Simulation summary

Q: What does SevenNet-l3i5 (machine-learned potential) give for tetragonal Fe4CoGa5 (#123) (-2% biaxial strain parallel to (001))?
A: The strain-induced change in total energy is 2.354 meV per atom and the mean biaxial stress (tension positive) is -1.405 GPa.

Task: estimate the EAM (force field) result for orthorhombic MoWCo4Ni2 (#65) (-2.4% biaxial strain parallel to (010)) (remark: doubtful: it relaxed to a cell whose proportions differ from the given one's by over 8%).
Answer: strain-induced change in total energy 9.215 meV per atom and mean biaxial stress (tension positive) -5.777 GPa

Q: What does MACE-MPA-0 (machine-learned potential) give for tetragonal Hf4WN4 (#87) (+3.6% biaxial strain parallel to (100))?
A: The strain-induced change in total energy is 37.43 meV per atom and the mean biaxial stress (tension positive) is 12.71 GPa.

Task: estimate the PET-OMat-S (machine-learned potential) result for ScPt5Sb (P4/mmm) (+1.2% uniaxial strain along [100]).
Answer: strain-induced change in total energy 1.124 meV per atom and uniaxial stress (tension positive) 1.701 GPa

Task: estimate the MACE-MPA-0 (machine-learned potential) result for trigonal Ni2Au3CuSn6 (#162) (+0.5% biaxial strain parallel to (0001)).
Answer: strain-induced change in total energy 0.461 meV per atom and mean biaxial stress (tension positive) 0.710 GPa

Q: What does DFT-LDA give for tetragonal In7GaSb8 (#115) (uniaxially strained by -0.8% along [110])?
A: The strain-induced change in total energy is 0.224 meV per atom and the uniaxial stress (tension positive) is -0.299 GPa.

Task: estimate the SevenNet-0 (machine-learned potential) result for monoclinic MgIn2Se2Te2 (#5) (-3.6% biaxial strain parallel to (001)).
Answer: strain-induced change in total energy 13.81 meV per atom and mean biaxial stress (tension positive) -1.804 GPa

Task: estimate the r2SCAN meta-GGA result for hexagonal Mg3Ni2PdGa3 (#174) (uniaxially strained by -1% along [11-20]) (remark: doubtful).
Answer: strain-induced change in total energy 0.612 meV per atom

Q: What does PET-OMat-S (machine-learned potential) give for Fe2Ni (P-3m1) (-3% biaxial strain in the (11-20) plane)?
A: The strain-induced change in total energy is 22.45 meV per atom and the mean biaxial stress (tension positive) is -11.14 GPa.

Task: estimate the EAM (force field) result for monoclinic FePtNi4 (#12) (shear strain of +1.8% between the [001] and [010] directions).
Answer: strain-induced change in total energy 1.251 meV per atom and shear stress component 1.970 GPa

Q: What does EAM (force field) give for Ni5Al6 (Immm) (+1% biaxial strain in the (001) plane)?
A: The strain-induced change in total energy is 2.050 meV per atom and the mean biaxial stress (tension positive) is 2.609 GPa.

Q: What does PET-MAD-S 1.6+D3(BJ) (machine-learned potential) give for trigonal SrMgZnF6 (#149) (-0.5% biaxial strain parallel to (0001))?
A: The strain-induced change in total energy is 0.247 meV per atom and the mean biaxial stress (tension positive) is -0.572 GPa.

Task: estimate the PET-MAD-S 1.6+D3(BJ) (machine-learned potential) result for tetragonal Ga5Al2Sb7 (#119) (uniaxially strained by +2.4% along [001]).
Answer: strain-induced change in total energy 2.527 meV per atom and uniaxial stress (tension positive) 1.228 GPa

Q: What does Stillinger-Weber (force field) give for Cd4Zn4Se7Te (Pmm2) (+1.5% shear strain between [001] and [100])?
A: The strain-induced change in total energy is 0.586 meV per atom and the shear stress component is 0.480 GPa.

Q: What does GFN1-xTB (tight binding) give for monoclinic Mo3PtS7Te (#6) (uniaxially strained by +2.4% along [100]) (remark: doubtful: it relaxed to a cell whose proportions differ from the given one's by over 8%)?
A: The strain-induced change in total energy is 3.325 meV per atom and the uniaxial stress (tension positive) is 2.276 GPa.

Q: What does SevenNet-0 (machine-learned potential) give for monoclinic MnFe5CoGe (#10) (+1% biaxial strain parallel to (100))?
A: The strain-induced change in total energy is 2.344 meV per atom and the mean biaxial stress (tension positive) is 3.169 GPa.

Task: estimate the DFT (PBEsol) result for rhombohedral Al6C3N2 (#166) (uniaxially strained by +1% along [1-100]).
Answer: strain-induced change in total energy 0.709 meV per atom and uniaxial stress (tension positive) 2.081 GPa

Q: What does r2SCAN meta-GGA give for HfWMn4 (F-43m) (+4.5% uniaxial strain along [111])?
A: The strain-induced change in total energy is 20.08 meV per atom and the uniaxial stress (tension positive) is 10.16 GPa.

Q: What does rev-vdW-DF2 give for rhombohedral Al2NP (#160) ((10-10) biaxial strain, ε∥ = +1.6%, ε⊥ = 0)?
A: The strain-induced change in total energy is 6.697 meV per atom and the mean biaxial stress (tension positive) is 4.379 GPa.

Task: estimate the DFT (PBEsol) result for monoclinic CoNiSi2 (#4) ((010) biaxial strain, ε∥ = +3.6%, ε⊥ = 0).
Answer: strain-induced change in total energy 39.31 meV per atom and mean biaxial stress (tension positive) 14.89 GPa

Q: What does DFT (PBEsol) give for Fe3CoPt2 (P2/m) (-3.6% biaxial strain in the (010) plane) (remark: doubtful)?
A: The strain-induced change in total energy is 40.99 meV per atom.

Q: What does DFT (PBEsol) give for γ-Ba4Ta2O9 (#176) (uniaxially strained by -1.2% along [1-100])?
A: The strain-induced change in total energy is 0.836 meV per atom and the uniaxial stress (tension positive) is -1.151 GPa.

Task: estimate the MACE-MPA-0 (machine-learned potential) result for tetragonal Ba2Au4Zn3Ga (#115) (+1.5% biaxial strain parallel to (001)).
Answer: strain-induced change in total energy 1.506 meV per atom and mean biaxial stress (tension positive) 0.695 GPa

Q: What does DFT (PBEsol) give for rhombohedral B2AsBi (#160) (uniaxially strained by +1% along [11-20])?
A: The strain-induced change in total energy is 1.052 meV per atom and the uniaxial stress (tension positive) is 1.974 GPa.

Q: What does r2SCAN+D3(BJ) give for α-mercury sulfide (+0.75% biaxial strain parallel to (11-20))?
A: The strain-induced change in total energy is 0.366 meV per atom and the mean biaxial stress (tension positive) is 0.372 GPa.

Q: What does MACE-MPA-0 (machine-learned potential) give for K2NiF4-type Sr2VO4 ((100) biaxial strain, ε∥ = -1.5%, ε⊥ = 0)?
A: The strain-induced change in total energy is 5.343 meV per atom and the mean biaxial stress (tension positive) is -4.342 GPa.

Task: estimate the DFT (PBEsol) result for palmierite-type strontium orthovanadate (ε = +1.5% along [1-100], all other strain components zero).
Answer: strain-induced change in total energy 1.037 meV per atom and uniaxial stress (tension positive) 1.744 GPa

Q: What does PET-OMat-S+D3(BJ) (machine-learned potential) give for HfZrSe10 (Amm2) (-3.6% biaxial strain in the (001) plane)?
A: The strain-induced change in total energy is 23.21 meV per atom and the mean biaxial stress (tension positive) is -4.321 GPa.

Task: estimate the SevenNet-l3i5 (machine-learned potential) result for double perovskite LiLa2RuO6 (+1.2% biaxial strain parallel to (001)).
Answer: strain-induced change in total energy 1.619 meV per atom and mean biaxial stress (tension positive) 1.690 GPa

Q: What does r2SCAN meta-GGA give for rhombohedral HgIn4Sb4Se (#160) (ε = +1.6% along [11-20], all other strain components zero)?
A: The strain-induced change in total energy is 1.920 meV per atom and the uniaxial stress (tension positive) is 1.146 GPa.

Task: estimate the vdW-DF-C09 result for monoclinic SnGeBi4Te8 (#8) (uniaxially strained by +3% along [010]).
Answer: strain-induced change in total energy 3.884 meV per atom and uniaxial stress (tension positive) 1.295 GPa

Q: What does DFT-LDA give for kesterite copper zinc germanium sulfide (uniaxially strained by -1% along [110])?
A: The strain-induced change in total energy is 0.640 meV per atom and the uniaxial stress (tension positive) is -1.076 GPa.